Q: What does MACE-MPA-0 (machine-learned potential) give for Yb₂Eu₂Bi₂O [I4/mmm] (+3% (001) biaxial strain)?
A: The strain energy is 17.71 meV atom⁻¹ and the direction-averaged in-plane stress σip (positive for tension) is 3.146 GPa.